First-principles data

## CoO2, two-dimensional crystal
BEEF-vdW results
electron work function: 8.04 eV

## InSb2Se, two-dimensional crystal
PBEsol results
remark: doubtful
electron work function: 5.31 eV

## Ti2ZnO (Cmcm), (001) facet, 8.2 Å film
r2SCAN results
electron work function: 3.68 eV

## LaPd2GaGe (P4/nmm), (100) facet, 6.5 Å film
r2SCAN results
electron work function: 3.74 eV